First-principles data

HSE06 hybrid DFT predicts that a Si atom (bonded to 1 O at 1.55 Å and 3 Si at 2.36 to 2.41 Å; 1.5 Å from the defect's centre; 0.7 Å into the Si from the interface) at an O dangling bond (backed by one Si) (charge -1; 0.8 Å into the amorphous SiO2 from the interface) in a stack of Si(111) with an overlayer of SiO2 (model 2) (remark: one small model of the interface) has a Si IAO charge (ground state) of 0.73 e. HSE06 hybrid DFT gives a Si atom (bonded to 3 Si at 2.33 to 2.41 Å; 0.0 Å from the defect's centre; 0.7 Å into the Si from the interface) at a Si dangling bond (backed by three Si) (charge 0; spin moment 1 μB; 0.7 Å into the Si from the interface) in a stack of HfO2 on Si(001) (remark: one small model of the interface) a Si IAO charge (ground state) of -0.13 e. HSE06 hybrid DFT predicts that a Si atom (bonded to 4 O at 1.59 to 1.63 Å; 7.3 Å from the defect's centre; 0.6 Å into the amorphous SiO2 from the interface) at interstitial H (charge +1; 2.1 Å into the amorphous SiO2 from the interface) in a stack of orthorhombic Hf0.5Zr0.5O2(100) on amorphous SiO2 (remark: one small model of the interface; the alloy is an ordered stand-in) has a Si IAO charge (ground state) of 1.75 e. HSE06 hybrid DFT gives a Si atom (bonded to 4 N at 1.66 to 1.76 Å; 3.4 Å from the defect's centre; 3.3 Å into the amorphous Si3N4 from the interface at the N face (000-1) of GaN) at an N vacancy (charge -1; 4.0 Å into the amorphous Si3N4 from the interface at the N face (000-1) of GaN) in a stack of polar-oriented GaN with Si3N4 overlayers (remark: one small model of the interface; a bond of the stack has broken) a Si IAO charge (ground state) of 1.46 e. HSE06 hybrid DFT predicts that a Si atom (bonded to 1 F at 1.61 Å and 3 Si at 2.36 to 2.44 Å; bonded to the added F; 1.1 Å into the Si from the interface) at a Si dangling bond (backed by three Si) with added F (charge 0; 0.3 Å into the Si from the interface) in a stack of Si2N2O/Si(001) interface (remark: one small model of the interface) has a Si IAO charge (ground state) of 0.60 e. HSE06 hybrid DFT predicts that a Si atom (bonded to 1 H at 1.57 Å, 2 Si at 2.33 to 2.34 Å and 1 Ge at 2.36 Å; bonded to the added H; 8.8 Å into the Si0.5Ge0.5 from the other interface) at interstitial H (charge +1; 8.3 Å into the Si0.5Ge0.5 from the interface) in a stack of SiO2 on Si0.5Ge0.5(001) biaxially strained to the Si lattice constant (remark: one small model of the interface; the alloy is an ordered stand-in) has a Si IAO charge (ground state) of 0.22 e. HSE06 hybrid DFT gives a Si atom (bonded to 3 O at 1.64 to 1.67 Å and 1 Si at 2.63 Å; 1.3 Å from the defect's centre; 3.6 Å into the amorphous SiO2 from the interface at the C face (000-1) of 4H-SiC) at an O vacancy (charge 0; 2.5 Å into the amorphous SiO2 from the interface at the C face (000-1) of 4H-SiC) in a stack of SiO2/4H-SiC stack with (0001) and (000-1) interfaces (remark: one small model of the interface) a Si IAO charge (ground state) of 1.40 e.